Q: What does scalar-relativistic r2SCAN give for a two-atom system of uncharged C and S in free space (lowest electronic state found, spin-unrestricted)?
A: The expectation value of S² (0.35 Å apart) is 2.00, the expectation value of S² (0.4 Å apart) is 2.00, the expectation value of S² (0.45 Å apart) is 2.00, the expectation value of S² (0.5 Å apart) is 2.00, the expectation value of S² (0.6 Å apart) is 2.01 and the expectation value of S² (0.7 Å apart) is 2.01.

Q: What does scalar-relativistic r2SCAN give for an isolated pair of neutral Ge and Pt atoms (lowest electronic state found, spin-unrestricted)?
A: The expectation value of S² (0.35 Å apart) is 2.01, the expectation value of S² (0.4 Å apart) is 2.01, the expectation value of S² (0.45 Å apart) is 2.03, the expectation value of S² (0.5 Å apart) is 2.02, the expectation value of S² (0.6 Å apart) is 2.01 and the expectation value of S² (0.7 Å apart) is 2.01.

Task: estimate the scalar-relativistic r2SCAN result for a two-atom system of uncharged S and Au in free space (lowest electronic state found, spin-unrestricted).
Answer: expectation value of S² (0.7 Å apart) 0.75, expectation value of S² (0.8 Å apart) 0.75, expectation value of S² (0.9 Å apart) 0.76, expectation value of S² (1 Å apart) 0.76, expectation value of S² (1.1 Å apart) 0.76 and expectation value of S² (1.2 Å apart) 0.76

Q: What does scalar-relativistic r2SCAN give for a two-atom system of uncharged Ne and Te in free space (lowest electronic state found, spin-unrestricted)?
A: The expectation value of S² (3 Å apart) is 2.01 and the expectation value of S² (3.25 Å apart) is 2.01.

Q: What does scalar-relativistic r2SCAN give for a two-atom system of uncharged Kr and Pt in free space (lowest electronic state found, spin-unrestricted)?
A: The expectation value of S² (0.8 Å apart) is 0.00, the expectation value of S² (0.9 Å apart) is 0.00, the expectation value of S² (1 Å apart) is 0.00, the expectation value of S² (1.1 Å apart) is 0.00, the expectation value of S² (1.2 Å apart) is 0.00 and the expectation value of S² (1.3 Å apart) is 0.00.

Q: What does scalar-relativistic r2SCAN give for a two-atom system of uncharged Sr and Nb in free space (lowest electronic state found, spin-unrestricted)?
A: The expectation value of S² (0.7 Å apart) is 0.76, the expectation value of S² (0.8 Å apart) is 0.77, the expectation value of S² (0.9 Å apart) is 0.75, the expectation value of S² (1 Å apart) is 3.76, the expectation value of S² (1.1 Å apart) is 0.76 and the expectation value of S² (1.2 Å apart) is 3.76.

Q: What does scalar-relativistic r2SCAN give for a two-atom system of uncharged V and Pb in free space (lowest electronic state found, spin-unrestricted)?
A: The expectation value of S² (0.3 Å apart) is 0.75, the expectation value of S² (0.35 Å apart) is 0.75, the expectation value of S² (0.4 Å apart) is 0.76, the expectation value of S² (0.45 Å apart) is 0.76, the expectation value of S² (0.5 Å apart) is 0.76 and the expectation value of S² (0.6 Å apart) is 0.76.

Task: estimate the scalar-relativistic r2SCAN result for a two-atom system of uncharged Rb and Cd in free space (lowest electronic state found, spin-unrestricted).
Answer: expectation value of S² (1.3 Å apart) 0.76, expectation value of S² (1.4 Å apart) 0.76, expectation value of S² (1.5 Å apart) 0.76, expectation value of S² (1.6 Å apart) 0.76, expectation value of S² (1.8 Å apart) 0.76 and expectation value of S² (2 Å apart) 0.76

Task: estimate the scalar-relativistic r2SCAN result for a two-atom system of uncharged Cl and Fe in free space (lowest electronic state found, spin-unrestricted).
Answer: expectation value of S² (1.8 Å apart) 3.83

Task: estimate the scalar-relativistic r2SCAN result for a two-atom system of uncharged B and Mo in free space (lowest electronic state found, spin-unrestricted).
Answer: expectation value of S² (0.4 Å apart) 0.75, expectation value of S² (0.45 Å apart) 0.75, expectation value of S² (0.5 Å apart) 0.75, expectation value of S² (0.6 Å apart) 0.75, expectation value of S² (0.7 Å apart) 0.75 and expectation value of S² (0.8 Å apart) 0.75

Q: What does scalar-relativistic r2SCAN give for an isolated pair of neutral Ag and Pt atoms (lowest electronic state found, spin-unrestricted)?
A: The expectation value of S² (1.5 Å apart) is 0.76, the expectation value of S² (1.6 Å apart) is 0.76, the expectation value of S² (1.8 Å apart) is 0.75, the expectation value of S² (2 Å apart) is 0.76, the expectation value of S² (2.2 Å apart) is 0.76 and the expectation value of S² (2.4 Å apart) is 0.76.

Q: What does scalar-relativistic r2SCAN give for a two-atom system of uncharged Y and Pb in free space (lowest electronic state found, spin-unrestricted)?
A: The expectation value of S² (2.4 Å apart) is 1.20 and the expectation value of S² (2.6 Å apart) is 1.15.